DFT results

- Nb3Fe4B7 (Cmcm): r²SCAN volume 9.4 Å³ per atom
- Rb2MnCl4F2 (I4/mmm): HSE theoretical least direct gap 2.19 eV